crystal & space group & case & theory & averaged surface energy E$_{surf}$ [J/m2] & azimuthally averaged mean surface stress (tensile > 0) [N/m] \\
\hline
V6PtGa & Pm-3 & (100) surface, ending in V2Ga over V and, on the other side, ending in V over V2Pt & r²SCAN & 2.45 & 2.0 \\
Pt$_{3}$PdV$_{2}$ & Pmm2 & (001) facet, outermost layer Pt, subsurface V and, on the other side, outermost layer Pt, subsurface V, Pt and Pd & r²SCAN & 2.10 & 3.1 \\
Sc$_{7}$P$_{3}$ & P6$_{3}$mc & (0001) facet, outermost layer 3 Sc, subsurface Sc and, on the other side, outermost layer 3 P, subsurface 3 Sc & r²SCAN & 1.33 & -0.4 \\
β′-ZnAg & - & (111) facet, outermost layer Zn, subsurface Ag and, on the other side, outermost layer Ag, subsurface Zn & r²SCAN & 1.18 & 0.7 \\